Co1 Ni6 Sb1 (P4/mmm) by DFT-r2SCAN → log moment slope with log volume 0.79, hydrostatic bulk modulus 195 GPa
CaLa2Ni9 (R3m) by DFT-r2SCAN → log moment slope with log volume 2.20, hydrostatic bulk modulus 120 GPa